r2SCAN gives Ir-193 Mossbauer data on AgZnIrF6 (P-31c, #163) an isomer shift against Ir metal (Ir) of -3.08 mm/s.

r2SCAN gives the 193Ir Mössbauer spectrum of SrRuIrSn2 (P4/nmm) an isomer shift against Ir metal (Ir) of 0.45 mm/s.

r2SCAN predicts that Ir-193 Mossbauer data on CaLa3Ir2 (Ibam, #72) has an isomer shift against Ir metal (Ir) of 3.06 mm/s.

r2SCAN gives Ir-193 Mossbauer data on La3Ir2B2N3 (I4/mmm, #139) an isomer shift against Ir metal (Ir) of 0.72 mm/s.